Computed values

Sr4Mg2SbAs3 in Cm
functional: LDA
remark: doubtful: it includes the strain energy of another functional's geometry
mixing energy relative to Sr2MgSb2 and Sr2MgAs2 in the Cmc21 structure: 2.725 meV per atom